Simulation summary

We ran optB88-vdW//rev-vdW-DF2 on the surface reaction MoO(NH2)(OH)(ads) + H(ads) → MoO(NH2)(ads) + H2O(ads) on Mo/N-terminated β-Mo2N(001) (remark: the same calculation in rev-vdW-DF2 missed its lab check; the saddle is only one stage's, and another may be higher; a much lower path may exist; DFT didn't follow the whole path) and found that its reaction barrier referenced to the separately adsorbed reactants is 1.66 eV.